DFT results

2H-NbS2, La-for-Nb substitution (La_Nb), 1 in 8
functional: optB88-vdW
energy of substitution: 1.32 eV

Sc3As2Te (P63/mmc), P substituting for Te, 1 in 8
functional: r2SCAN
energy of substitution: 0.01 eV

cubic Ag8Ca3 (No. 229), Pd-for-Ag substitution (Pd_Ag) (6-fold site), 1 in 32
functional: PBEsol
energy of substitution: -0.45 eV

hexagonal Ru6YAs4 (No. 187), Ge-for-As substitution (Ge_As) (9-fold site), 1 in 12
functional: HSE06
energy of substitution: 0.40 eV

tetragonal Ni2RhHf (No. 123), Ir-for-Rh substitution (Ir_Rh), 1 in 8
functional: SevenNet-l3i5 (machine-learned potential)
energy of substitution: 0.20 eV

monoclinic Cs4HClBr2 (No. 10), S-for-Br substitution (S_Br) (site 2 of 2), 1 in 8
functional: r2SCAN+D4
energy of substitution: 3.08 eV

trigonal GeBi4Te7 (No. 164), Nb-for-Bi substitution (Nb_Bi) (site 2 of 2), 1 in 12
functional: rVV10
energy of substitution: 0.74 eV

tetragonal PdK5O2I (No. 123), Sr-for-K substitution (Sr_K) (14-fold site), 1 in 20
functional: MS1
remark: doubtful: it includes the strain energy of another functional's geometry
energy of substitution: -0.25 eV

wolframite WNiO4, P-for-O substitution (P_O) (next to 1 Ni and 2 W), 1 in 16
functional: HSE06
remark: not the ground state
energy of substitution: 5.50 eV

cubic CaBa7 (No. 225), Hf-for-Ca substitution (Hf_Ca), 1 in 4
functional: r2SCAN
remark: doubtful: a missing or small moment may come from starting with too little spin, or none
energy of substitution: 3.22 eV

Ti3Co2Au3 (P-62m), Cu substituting for Au, 1 in 9
functional: r2SCAN+rVV10
energy of substitution: 0.51 eV

hexagonal ZnNi3Ta2 (No. 194), Mo-for-Ta substitution (Mo_Ta), 1 in 12
functional: r2SCAN
energy of substitution: 0.36 eV

orthorhombic Ga3ZnY4 (No. 25), Li-for-Ga substitution (Li_Ga) (site 3 of 3), 1 in 12
functional: MACE-MPA-0 (machine-learned potential)
energy of substitution: 1.69 eV

PNO (P32), As substituting for P, 1 in 18
functional: HSE06
remark: doubtful: two programs disagree under PBEsol
energy of substitution: 3.36 eV

trigonal Sn3Zr2S10 (No. 164), In-for-Sn substitution (In_Sn) (site 2 of 2), 1 in 9
functional: r2SCAN
remark: doubtful: it includes the strain energy of another functional's geometry
energy of substitution: 0.78 eV

monoclinic TiZrTe4 (No. 10), Bi-for-Zr substitution (Bi_Zr), 1 in 4
functional: vdW-DF3-opt1
remark: doubtful: it includes the strain energy of another functional's geometry
energy of substitution: 2.80 eV

trigonal Ba3Ga3Si2NbO14 (No. 150), Al-for-Si substitution (Al_Si), 1 in 4
functional: r2SCAN+rVV10
energy of substitution: 3.09 eV

orthorhombic SnPb4S3Se2 (No. 44), Ge-for-Pb substitution (Ge_Pb) (site 4 of 4), 1 in 12
functional: MS1
remark: doubtful: it includes the strain energy of another functional's geometry
energy of substitution: 0.88 eV

cubic CaSiO3 perovskite, Hf-for-Ca substitution (Hf_Ca), 1 in 8
functional: r2SCAN
remark: doubtful: the cell's symmetry or starting geometry may have kept it from a lower structure
energy of substitution: 6.48 eV

monoclinic AgBa2B2O6 (No. 12), Ge-for-B substitution (Ge_B), 1 in 6
functional: MACE-MPA-0 (machine-learned potential)
energy of substitution: 1.84 eV

LaPd4Zn8 (C2/m), Ni substituting for Zn (14-fold site), 1 in 16
functional: r2SCAN+rVV10
energy of substitution: 0.33 eV

monoclinic InZnRbAs2 (No. 12), Cd-for-Zn substitution (Cd_Zn), 1 in 6
functional: WC
remark: doubtful: it includes the strain energy of another functional's geometry
energy of substitution: 0.19 eV

In3Se4 (R-3m), S substituting for Se (3-fold site), 1 in 16
functional: r2SCAN+D3(BJ)
energy of substitution: -0.19 eV

tetragonal CdSb2 (No. 98), Pb-for-Sb substitution (Pb_Sb), 1 in 16
functional: PET-OMat-S (machine-learned potential)
energy of substitution: 0.53 eV

rock-salt YN (No. 225), La-for-Y substitution (La_Y), 1 in 27
functional: r2SCAN
energy of substitution: 1.41 eV

tetragonal AuRbC2 (No. 123), Ba-for-Rb substitution (Ba_Rb), 1 in 8
functional: PET-OMat-S (machine-learned potential)
energy of substitution: -1.47 eV

K2NaSbCl6 (R3), Sr substituting for K (site 2 of 2), 1 in 8
functional: r2SCAN+D3(BJ)-ATM
remark: doubtful: a missing or small moment may come from starting with too little spin, or none
energy of substitution: -0.05 eV

tetragonal PdTa (No. 129), vanadium-for-Ta substitution, 1 in 16
functional: PET-OMat-S (machine-learned potential)
energy of substitution: 0.47 eV

scheelite-type VLuO4 (No. 88), Y-for-Lu substitution (Y_Lu), 1 in 4
functional: PBEsol
energy of substitution: -0.29 eV

tetragonal SnGa6Ag (No. 123), Cu-for-Ag substitution (Cu_Ag), 1 in 4
functional: vdW-DF-cx
remark: doubtful: it includes the strain energy of another functional's geometry
energy of substitution: 0.28 eV

monoclinic AgNCO (No. 11), Be-for-N substitution (Be_N), 1 in 12
functional: r2SCAN+D3(BJ)
energy of substitution: 2.20 eV

orthorhombic NiMg2O4 (No. 74), Pt-for-Ni substitution (Pt_Ni), 1 in 4
functional: r2SCAN+rVV10
energy of substitution: 0.53 eV